Calculated properties

PBEsol ΔSCF on r2SCAN+rVV10 geometries gives an In atom (bonded to 3 C, and to O of the surface) of intact adsorbed InMe3 on amorphous HfO<sub>2</sub> surface at a coverage of 6.7 OH per nm² (adsorbed at a surface density of 0.84 × 10¹⁴ per cm²) (remark: its lab check passed, but had no case like this; one small patch, and a learned potential made the glass; its calibration, in a metal, may not carry over) an In 3d5/2 binding energy (referenced to the vacuum level of the adsorbate-free surface, calibrated to one measured line) of 447.94 eV. r2SCAN with semicore states gives an O atom (bonded to 2 In and 1 Ga at 1.83 to 2.19 Å) in amorphous 5:1:6 indium-gallium-zinc oxide (pristine structure from quench run 2) (remark: such values missed their lab check; a learned potential made the glass) an electric quadrupole coupling constant C_Q of the O-17 nucleus of 4.66 MHz. B3LYP-D4/C-PCM gives the aqueous cleavage of the P-O bond of PH(O)(OCH2CH3)-OCH2CH3 by acid hydrolysis with H3O⁺ (3 further explicit waters, etchant at 1 mol/L, associative path) (remark: this method missed its lab check; a lower path may exist; probably too high, as the hydronium must stay beside the bond) a rise in G at 25 °C evaluated between the same two points as the ωB97M-V barrier of 137.6 kJ mol⁻¹. DFT (LDA) predicts that the polar Pca2₁ phase of ZrO<sub>2</sub> with 3.12 cat.% Mg and compensating vacancies on 1.56% of O sites (polar-phase (111) in-plane lattice, ε<sub>∥</sub> = +3%, this phase in its lowest-energy epitaxial orientation, single quasirandom Zr<sub>31</sub>MgO<sub>63</sub> supercell) (remark: not checked against measurements; the best-oriented polar phase is strongly distorted) has a shortest axis of the pseudocubic unit cell of 5.079 Å, a middle pseudocubic lattice parameter of 5.088 Å and a longest edge of the pseudocubic cell of 5.228 Å. transition-state theory on RPBE//r2SCAN+rVV10 gives the etch step (*Si)GeH2(OH) → *SiH + GeH(OH)(g) (GeH(OH) leaving) on Si(111), with one H on each top Si atom (1.15 nm² cell) (remark: r2SCAN+rVV10 missed its lab check on barriers) a base-10 logarithm of the rate constant k (s⁻¹) for crossing the activation barrier at 25 °C of -9.8, a base-10 logarithm of the rate constant k (s⁻¹) for crossing the activation barrier at 250 °C of 0.0 and a base-10 logarithm of the rate constant k (s⁻¹) for crossing the activation barrier at 600 °C of 5.2. optB88-vdW//rev-vdW-DF2 predicts that cyclic C(CHCH<sub>3</sub>)CHCHCHCH adsorbed on the Mo(110) surface (remark: the same calculation in rev-vdW-DF2 missed its lab check) has an E<sub>ads</sub> (negative if bound) of -3.50 eV and a formation energy referenced to gas-phase CH<sub>4</sub> and H<sub>2</sub> of 4.72 eV. PBEsol on HSE06 geometries gives interstitial O next to interstitial O in alpha-quartz SiO2 (space group P3221) (charge -1, spin 1/2, about C1 symmetry, nucleus: Si with 4 O at 1.61 to 1.62 Å, 2.92 Å from the atom with the most spin) (remark: the isotropic part lacks core polarization) an A<sub>iso</sub>(²⁹Si) of 1.77 MHz and an anisotropic ²⁹Si hyperfine constant b (A∥ = a + 2b) of -0.54 MHz. r2SCAN+rVV10 gives a substrate-free Hf<sub>0.5</sub>Zr<sub>0.5</sub>O<sub>2</sub> film with a thickness of 6 cation layers, cut parallel to the (100) plane of the polar Pca21 crystal (polar axis c, Hf and Zr in alternate planes, 1×2 cell, bare, doped with 1 Sr for Hf and 1 O vacancy per 51 Å² cell, dopants in the second cation layer at the face with the lower vacuum level before doping) (remark: not checked against measurements; includes a lasting rearrangement of the host) a solution energy relative to rock-salt SrO and monoclinic HfO<sub>2</sub> of 0.631 eV per Sr and a vacuum-level shift on doping at the face where the level was initially higher minus that at the face where it was initially lower of 0.33 eV. RPBE ΔSCF on r2SCAN+rVV10 geometries gives a surface Ru atom (bonded to H and 9 Ru; level with the adsorbate-free surface's top heavy atom; one of 6 alike) beside reacted SiH3(NiPr2) (split into C6H14NSi (on Ru) and 3 × H (on Ru)) on bare Ru(0001) slab (adsorbed at a surface density of 0.99 × 10¹⁴ per cm²) (remark: its lab check passed, but had no case like this; other products may be lower) a Ru 3d5/2 core-level binding energy relative to E<sub>F</sub> (calibrated against one experimental peak) of 279.69 eV and a ΔE<sub>B</sub>(Ru 3d5/2) relative to the substrate line of -0.31 eV. scalar-relativistic ωB97M-V predicts that a two-atom system of uncharged Y and Te in free space (lowest-energy spin-unrestricted solution found) (remark: unlike r2SCAN's) has a number of unpaired electrons (n<sub>α</sub> − n<sub>β</sub>) at r = 1.6 Å of 1. hybrid DFT (HSE06) predicts that Mn on Ga's site in InGaZnO4 (space group P2/m) (Ga and Zn ordered in rows, charge 0, spin 2, about Cs symmetry, nucleus: In with 6 O at 2.15 to 2.27 Å, 3.66 Å from the atom with the most spin) (remark: the isotropic part lacks core polarization) has an indium-115 isotropic HFC constant of 7.80 MHz and a ¹¹⁵In dipolar hyperfine coupling T (A∥ = A<sub>iso</sub> + 2T) of 0.67 MHz. r2SCAN-D4/SMD//B3LYP-D4 predicts that the aqueous cleavage of the Si-Si bond of Si(OH)-Si across the dimer of a nine-atom cage cut from Si(100) and capped with H (a cluster model of silicon) by HF (3 additional explicit water molecules, 1 M etchant, associative mechanism) (remark: this method missed its lab check; in ωB97M-V/SMD it lies below a neighboring minimum, so is no barrier from that side) has a ΔG(separated reactants → TS1) for Si-F formation with 2 H transfers at 25 °C of 44.1 kJ mol⁻¹. CCSD(T)//ωB97X-D3(BJ) predicts that the dissociative (e,2e) reaction of gas-phase AlBr<sub>2</sub>I leading to neutral AlBrI and the Br⁺ ion (remark: not checked against measurements) has a thermodynamic energy threshold E<sub>thr</sub> at 0 K of 15.83 eV. r2SCAN+rVV10 gives an isolated slab with 6 metal-atom layers built from bulk antipolar Pbca ZrO<sub>2</sub> in the (001) orientation (indexed with a = 10.1 Å, b = 5.3 Å, c = 5.1 Å, coverage of 2 H<sub>2</sub>O per 53 Å² on each surface) (remark: not checked against measurements) an average bond length d<sub>avg</sub> between surface OH and its 1 coordinating cation of 2.03 Å, an average q<sub>Bader</sub> of surface OH bound to 1 cation of -0.68 e, an average M–OH bond length for surface OH coordinated to 2 cations of 2.21 Å and a mean net Bader charge of OH bridging 2 cations at the surface of -0.70 e. rev-vdW-DF2 predicts that the reaction IrCp(CO)2* + O* → Ir(CO)2* + cyclo[CH(O)CHCHCHCH]* on Ir(211) (remark: this method puts whole depositions too far uphill; a pose with a barely broken bond is lower) has an energy of reaction with all species adsorbed separately of 0.08 eV. r2SCAN + a Boltzmann size-effect model gives B19 IrMo (space group Pmma) ((111) surface orientation, in-plane transport direction orthogonal to [1-10], no grain boundaries, purely diffuse surface scattering) (remark: not checked against measurements; its bulk resistivity comes from a calculation that missed its lab check; the phonons aren't converged) a square-wire resistivity at 295 K and 5 nm linewidth of 26.8 micro-ohm cm, a square-wire resistivity at 295 K and 10 nm linewidth of 18.9 micro-ohm cm and a square-wire resistivity at 295 K and 20 nm linewidth of 15.0 micro-ohm cm. RPBE//r2SCAN+rVV10 gives initially bare anatase TiO2(101), after adsorbing 2.6 HCl per nm² (1.16 nm² cell) a ΔE<sub>vac</sub> vs. the unmodified surface (referenced to the potential deep in the slab) of 0.61 eV. r2SCAN+rVV10 gives Ti adatom on a freestanding 2H-MoSe<sub>2</sub> monolayer (remark: such values missed their lab check) a charge-state transition level (2+/1+) referenced to the VBM of -0.02 eV, a charge-state transition level (2+/1+) under the CBM of 1.59 eV, a position of the +2/+1 defect transition level relative to E<sub>vac</sub> of -5.60 eV, a charge-state transition level (1+/0) referenced to the VBM of 0.02 eV, a charge-state transition level (1+/0) under the CBM of 1.55 eV and a position of the +1/0 defect transition level relative to E<sub>vac</sub> of -5.56 eV. LAK on r2SCAN geometries predicts that Ga-doped 3C-SiC (F-43m) with 3.12% of the Si sites substituted (1.5×10²¹ cm⁻³) (periodically repeated neutral dopants, lattice constants fixed at the undoped r2SCAN values, no SOC) (remark: the same calculation in HSE06 missed its lab check) has a conductivity effective mass of the undoped host with the same number of holes in the rigid-band model of 0.710 m0 and a bare plasma energy for the same number of holes in the rigid bands of the undoped host of 1.71 eV. PBEsol + Boltzmann transport with a constant relaxation time predicts that Sn<sub>3</sub>Zr<sub>5</sub> (space group P6<sub>3</sub>/mcm) (DFT-r2SCAN optimised crystal structure) (remark: the same calculation in r2SCAN missed its lab check on Hall coefficients for a constant mean free path; a component's sign depends on the scattering that is assumed) has a normal Hall coefficient at 295 K (low field along a, negative for n-type conduction) of 1.03 ×10⁻¹⁰ m³/C, a low-field ordinary R<sub>H</sub> (295 K, H ∥ c) of 15.2 ×10⁻¹⁰ m³/C and a directionally averaged low-field Hall coefficient R<sub>0</sub> at T = 295 K of 5.75 ×10⁻¹⁰ m³/C. rev-vdW-DF2//r2SCAN+rVV10 predicts that NF<sub>3</sub> on amorphous Si<sub>3</sub>N<sub>4</sub> bearing NH<sub>2</sub> and NH at 4.3 and 4.3 per nm², respectively (intact molecule, surface coverage 0.86 nm^-2) (remark: not checked against measurements; one small patch, and a learned potential made the glass; the surface is metastable, as it has a lower form; at best metastable, as a reacted form is lower in r2SCAN+rVV10) has an adsorption energy E<sub>ads</sub> (negative = exothermic) of -0.21 eV. LAK on r2SCAN geometries gives an O atom (of a hydroxyl; neighbours Zn at 1.96 Å (which has 5 O), Zn at 2.05 Å (4 O), In at 2.25 Å (5 O); H at 0.976 Å; 0.98 Å from the defect) at interstitial H (charge +1; as a hydroxyl; nearest metals Zn at 2.3 Å, Zn at 2.5 Å, In at 2.7 Å, Zn at 2.7 Å and In at 2.9 Å) in amorphous In-Zn oxide (In:Zn = 1:1) (remark: such values missed their lab check; a learned potential made the glass; includes a lasting rearrangement of the glass) an electric quadrupole coupling constant C_Q of the O-17 nucleus of -5.87 MHz and a quadrupole asymmetry parameter η of 0.44. LDA on r2SCAN+rVV10 geometries gives a short-circuited thin-film capacitor of (001)-oriented P4mm PbTiO<sub>3</sub> contacted by the SrO planes of two SrVO<sub>3</sub>(001) electrodes (abrupt interfaces, cubic-phase perovskite SrVO<sub>3</sub> strained to match a single-domain, TiO<sub>2</sub>-terminated film of 17 cation planes) (remark: the same calculation in HSE06 missed its lab check; sensitive to spin; carriers spilled into the film in r2SCAN+rVV10, so barriers and fields reflect a pinned band edge, not the interface) an electron barrier Φ<sub>e</sub> at the interface with negative bound polarization charge of 0.66 eV, an n-type Schottky barrier with polarisation pointing towards the interface of -0.49 eV, a hole barrier Φ<sub>h</sub> at the interface with negative bound polarization charge of 0.91 eV and a p-type Schottky barrier with polarisation pointing towards the interface of 2.05 eV. r2SCAN+rVV10 gives yttrium-doped Hf<sub>0.5</sub>Zr<sub>0.5</sub>O<sub>2</sub>, antipolar orthorhombic phase (Pbca), 6.25% of cation sites doped, 1.56% of oxygen sites vacant as compensation (polar-phase (111) in-plane lattice, ε<sub>∥</sub> = +1%, this phase in its lowest-energy epitaxial orientation, single quasirandom Hf<sub>15</sub>Zr<sub>15</sub>Y<sub>2</sub>O<sub>63</sub> supercell) (remark: not checked against measurements) a shortest axis of the pseudocubic unit cell of 5.056 Å, a middle pseudocubic lattice parameter of 5.114 Å and a longest edge of the pseudocubic cell of 5.271 Å. HISS gives two H sitting in one O vacancy of amorphous In-Ga-Zn oxide having In:Ga:Zn = 2:3:1 (remark: a learned potential made the glass; not checked against measurements; in r2SCAN it would probably ionise first at some sites; a larger cell would probably lower r2SCAN's barrier at some sites) a standard deviation across sites of the lowest single-step barrier for H<sub>2</sub> formation from two metal-bound H atoms in charge state 0 of 0.26 eV. ωB97M-V/SMD//B3LYP-D4 gives the first transition structure in the reaction where the OH⁻ anion cleaves the Si–N bond of Si(NH<sub>2</sub>)<sub>2</sub>(OH)–NHSiH<sub>3</sub> (a molecular model of silicon nitride) in water (3 further explicit waters, etchant at 1 mol/L, associative path; at this point: Si-O forms) a Wiberg bond index of the Si–N bond to the leaving group of 0.70, a net atomic charge of the silicon centre from intrinsic atomic orbitals of 1.75 e, an IAO atomic charge on the departing N atom of -1.20 e and a WBI(Si–O, forming) of 0.19. binary-encounter-Bethe (BEB) theory on Hartree-Fock orbitals with an ωB97M-V threshold predicts that gaseous GeH2(vinyl) (name: dihydrido(vinyl)germanium) (remark: not checked against measurements) has a k<sub>iz</sub> (Maxwellian, T<sub>e</sub> = 2 eV) of 5.1e-16 m³/s, a k<sub>iz</sub> (Maxwellian, T<sub>e</sub> = 3 eV) of 3.1e-15 m³/s, a k<sub>iz</sub> (Maxwellian, T<sub>e</sub> = 5 eV) of 1.6e-14 m³/s and a k<sub>iz</sub> (Maxwellian, T<sub>e</sub> = 10 eV) of 7.4e-14 m³/s. r2SCAN+rVV10//rev-vdW-DF2 gives cyclo-CCHCHCHCHCH adsorbed on the N/Ti-terminated TiN(100) surface (remark: the same calculation in rev-vdW-DF2 missed its lab check) a formation energy referenced to gas-phase CH<sub>4</sub> and H<sub>2</sub> of 7.33 eV. DFT (r2SCAN) gives Ta (space group Im-3m) (in shear on (112) along [11-1], other stresses relaxed) a minimum acoustic wave modulus ρv_min² (8.8% shear strain) of 26.2 GPa. PBEsol ΔSCF on r2SCAN geometries predicts that N<sub>i</sub> in 4H-CSi (space group P6<sub>3</sub>mc) (4H polytype, charge +1, on the C site with 4 Si at 1.88 to 1.90 Å, atom: N with 1 C at 1.33 Å and 2 Si at 1.73 to 1.77 Å, part of the defect) (remark: such values missed their lab check; less sure, as charge may have moved towards the hole) has a N 1s core-level binding energy shift relative to substitutional N on the C site in charge state +1 of -0.95 eV. DFT-PBEsol predicts that the Σ9 (221)[1-10] symmetric tilt grain boundary in CsCl-type RuAl (remark: not checked against measurements) has a separation energy of 4.38 J m-2. r2SCAN+rVV10 predicts that one W atom on free-standing monolayer 1T-PtS2 with one S vacancy in the upper face (where it lands from below) has a Bader charge of W of 1.19 e, a minimum W–S distance of 2.25 Å and a minimum W–Pt distance of 2.85 Å.